Calculated properties

Crystal & Space group & Method & Remark & Excess enthalpy over a mechanical mixture of Pm3̄ V₆IrAu and Pm3̄ Nb₆IrAu [meV/atom] \\
\hline
Nb₅VIrAu & Pmm2 & LDA & doubtful: it includes the strain energy of another functional's geometry & 32.25 \\